Simulation summary

Task: estimate the r2SCAN meta-GGA result for monoclinic lanthanum tin germanide La2SnGe in #11.
Answer: electrons per atom (filled shells, La 5d) 2.2, band centre from the Fermi level (filled shells, La 5d) -1.69 eV, electrons per atom (filled shells, La 4f) 0.1, band centre from the Fermi level (filled shells, La 4f) -1.52 eV, electrons per atom (filled shells, Sn 5s) 1.3 and band centre from the Fermi level (filled shells, Sn 5s) -7.24 eV

Q: What does r2SCAN+rVV10 give for monoclinic Na4Cd3(CO3)4(OH)2 in #14?
A: The electrons per atom (filled shells, O 2p) is 4.9 and the band centre from the valence band top (filled shells, O 2p) is -3.24 eV.

Q: What does r2SCAN meta-GGA give for La2Pd4GaAs3 in P-4m2?
A: The electrons per atom (filled shells, La 5d) is 2.1, the band centre from the Fermi level (filled shells, La 5d) is -2.64 eV, the electrons per atom (filled shells, La 4f) is 0.2, the band centre from the Fermi level (filled shells, La 4f) is -1.90 eV, the electrons per atom (filled shells, Pd 4d) is 9.2 and the band centre from the Fermi level (filled shells, Pd 4d) is -3.52 eV.

Q: What does r2SCAN+rVV10 give for triclinic C8H10CoN4O6S2 in #2?
A: The electrons per atom (filled shells, Co 3d) is 7.3, the band centre from the valence band top (filled shells, Co 3d) is -1.94 eV, the electrons per atom (filled shells, C 2p) is 2.1, the band centre from the valence band top (filled shells, C 2p) is -6.29 eV, the electrons per atom (filled shells, O 2p) is 4.8 and the band centre from the valence band top (filled shells, O 2p) is -4.92 eV.

Task: estimate the r2SCAN meta-GGA result for BaIrGa3 in Pm-3m.
Answer: electrons per atom (filled shells, Ba 5p) 5.9, band centre from the Fermi level (filled shells, Ba 5p) -14.36 eV, electrons per atom (filled shells, Ir 5d) 8.1, band centre from the Fermi level (filled shells, Ir 5d) -4.31 eV, electrons per atom (filled shells, Ga 4s) 1.3 and band centre from the Fermi level (filled shells, Ga 4s) -7.20 eV

Q: What does r2SCAN meta-GGA give for monoclinic sodium chromium hafnium sulfide Na2Cr2HfS6 in #12?
A: The electrons per atom (filled shells, Cr 3d) is 4.7, the band centre from the valence band top (filled shells, Cr 3d) is -1.94 eV, the electrons per atom (filled shells, Hf 5d) is 2.6, the electrons per atom (filled shells, S 3p) is 4.8 and the band centre from the valence band top (filled shells, S 3p) is -2.54 eV.

Task: estimate the r2SCAN meta-GGA result for tetragonal Ba-Pt-Zn-Sn compound Ba2Pt3ZnSn4 in #115.
Answer: electrons per atom (filled shells, Sn 5s) 1.6, band centre from the Fermi level (filled shells, Sn 5s) -7.47 eV, electrons per atom (filled shells, Sn 5p) 3.1 and band centre from the Fermi level (filled shells, Sn 5p) -2.88 eV

Task: estimate the r2SCAN+rVV10 result for tetragonal barium iridium zinc nitride Ba2IrZnN in #123.
Answer: electrons per atom (filled shells, Ba 5p) 6.0, band centre from the Fermi level (filled shells, Ba 5p) -13.72 eV, electrons per atom (filled shells, Ir 5d) 7.7, band centre from the Fermi level (filled shells, Ir 5d) -2.86 eV, electrons per atom (filled shells, Zn 3d) 10 and band centre from the Fermi level (filled shells, Zn 3d) -7.61 eV

Task: estimate the r2SCAN meta-GGA result for Ni4Zn8In in I4/mmm.
Answer: electrons per atom (filled shells, In 5p) 3.1 and band centre from the Fermi level (filled shells, In 5p) -4.00 eV

Task: estimate the r2SCAN meta-GGA result for monoclinic rubidium thallium fluoride Rb5TlF6 in #12.
Answer: electrons per atom (filled shells, F 2p) 5.8 and band centre from the valence band top (filled shells, F 2p) -1.58 eV

Q: What does r2SCAN+U give for orthorhombic tin vanadium oxide SnVO4 in #65?
A: The electrons per atom (filled shells, O 2p) is 5.0 and the band centre from the valence band top (filled shells, O 2p) is -3.46 eV.

Task: estimate the r2SCAN meta-GGA result for orthorhombic thallium uranium oxide Tl2U2O7 in #74.
Answer: electrons per atom (filled shells, Tl 6s) 1.8, band centre from the valence band top (filled shells, Tl 6s) -2.59 eV, electrons per atom (filled shells, Tl 6p) 0.5, band centre from the valence band top (filled shells, Tl 6p) -2.94 eV, electrons per atom (filled shells, U 6d) 1.7 and band centre from the valence band top (filled shells, U 6d) -3.44 eV

Task: estimate the r2SCAN meta-GGA result for BaZn2Al4 in Cmmm.
Answer: electrons per atom (filled shells, Ba 5p) 6.0, band centre from the Fermi level (filled shells, Ba 5p) -13.45 eV, electrons per atom (filled shells, Zn 3d) 10, band centre from the Fermi level (filled shells, Zn 3d) -7.55 eV, electrons per atom (filled shells, Al 3p) 2.4 and band centre from the Fermi level (filled shells, Al 3p) -3.58 eV

Q: What does r2SCAN meta-GGA give for orthorhombic Sc-Zr-Cu compound ScZrCu2 in #63?
A: The electrons per atom (filled shells, Sc 3d) is 2.0, the band centre from the Fermi level (filled shells, Sc 3d) is -1.78 eV, the electrons per atom (filled shells, Zr 4d) is 3.2, the band centre from the Fermi level (filled shells, Zr 4d) is -1.87 eV, the electrons per atom (filled shells, Cu 3d) is 9.6 and the band centre from the Fermi level (filled shells, Cu 3d) is -3.50 eV.

Task: estimate the r2SCAN meta-GGA result for HfPd2Zn2 in C2/c.
Answer: electrons per atom (filled shells, Hf 5d) 3.3, band centre from the Fermi level (filled shells, Hf 5d) -2.96 eV, electrons per atom (filled shells, Pd 4d) 9.3, band centre from the Fermi level (filled shells, Pd 4d) -3.82 eV, electrons per atom (filled shells, Zn 3d) 9.9 and band centre from the Fermi level (filled shells, Zn 3d) -7.74 eV

Task: estimate the r2SCAN meta-GGA result for tetragonal palladium thallium selenide Pd5TlSe in #123.
Answer: electrons per atom (filled shells, Se 4p) 4.3 and band centre from the Fermi level (filled shells, Se 4p) -5.67 eV

Q: What does r2SCAN+rVV10 give for orthorhombic C5H7ClN2NiO4 in #33?
A: The electrons per atom (filled shells, N 2p) is 3.2, the band centre from the valence band top (filled shells, N 2p) is -5.40 eV, the electrons per atom (filled shells, H 1s) is 0.5, the band centre from the valence band top (filled shells, H 1s) is -7.10 eV, the electrons per atom (filled shells, Cl 3p) is 5.6 and the band centre from the valence band top (filled shells, Cl 3p) is -1.96 eV.

Task: estimate the r2SCAN meta-GGA result for orthorhombic YPtGeSi in #63.
Answer: electrons per atom (filled shells, Y 4d) 2.1, band centre from the Fermi level (filled shells, Y 4d) -2.86 eV, electrons per atom (filled shells, Pt 5d) 8.9, band centre from the Fermi level (filled shells, Pt 5d) -4.91 eV, electrons per atom (filled shells, Ge 4s) 1.4 and band centre from the Fermi level (filled shells, Ge 4s) -9.24 eV

Q: What does r2SCAN meta-GGA give for monoclinic BaTiSi2O7 in #5?
A: The electrons per atom (filled shells, Ba 5p) is 5.9, the band centre from the valence band top (filled shells, Ba 5p) is -9.82 eV, the electrons per atom (filled shells, Ti 3d) is 1.9, the band centre from the valence band top (filled shells, Ti 3d) is -3.40 eV, the electrons per atom (filled shells, Si 3p) is 0.9 and the band centre from the valence band top (filled shells, Si 3p) is -4.31 eV.

Task: estimate the r2SCAN meta-GGA result for cubic Zr-Ni-Pt-Al compound ZrNiPtAl in #216.
Answer: electrons per atom (filled shells, Al 3p) 2.5 and band centre from the Fermi level (filled shells, Al 3p) -3.72 eV

Q: What does r2SCAN meta-GGA give for orthorhombic La-Cu-Ag compound La2CuAg3 in #69?
A: The electrons per atom (filled shells, Ag 4d) is 9.8 and the band centre from the Fermi level (filled shells, Ag 4d) is -5.21 eV.

Task: estimate the r2SCAN meta-GGA result for tetragonal uranium osmium carbide U2OsC2 in #139.
Answer: electrons per atom (filled shells, U 6d) 2.7, electrons per atom (filled shells, U 5f) 2.7, band centre from the Fermi level (filled shells, U 5f) -1.22 eV, electrons per atom (filled shells, Os 5d) 6.7, band centre from the Fermi level (filled shells, Os 5d) -2.60 eV and electrons per atom (filled shells, C 2p) 2.9

Q: What does r2SCAN meta-GGA give for rhombohedral magnesium manganese chromium selenide MgMnCr2Se6 in #146?
A: The electrons per atom (filled shells, Mn 3d) is 5.3, the band centre from the Fermi level (filled shells, Mn 3d) is -3.79 eV, the electrons per atom (filled shells, Cr 3d) is 4.7, the band centre from the Fermi level (filled shells, Cr 3d) is -2.56 eV, the electrons per atom (filled shells, Se 4p) is 4.7 and the band centre from the Fermi level (filled shells, Se 4p) is -3.10 eV.

Task: estimate the r2SCAN meta-GGA result for monoclinic Sr-Pt-Ga-Sn compound SrPt2GaSn in #11.
Answer: electrons per atom (filled shells, Pt 5d) 9.1, band centre from the Fermi level (filled shells, Pt 5d) -3.43 eV, electrons per atom (filled shells, Ga 4s) 1.3, band centre from the Fermi level (filled shells, Ga 4s) -6.52 eV, electrons per atom (filled shells, Ga 4p) 2.2 and band centre from the Fermi level (filled shells, Ga 4p) -3.20 eV